the intermediate in the aqueous cleavage of the In-N bond of InCl2(H2O)-NHIn(OH)2(H2O) (a cluster model of InN) by H2O2 (keeping its O-O bond) (3 further explicit waters, etchant at 1 mol/L, a path on which the metal first binds the new group; at this point: with the bond whole and a new group other than water on the metal) was studied in B3LYP-D4/C-PCM, where its In–N(leaving group) distance equals 2.210 angstrom.